Calculated properties

* Au2Ag4Y4CaSr (#44): PBEsol formation enthalpy -0.49 eV per atom
* Ge3Se (#63): LDA (remark: doubtful: it includes the strain energy of another functional's geometry) formation enthalpy 0.15 eV per atom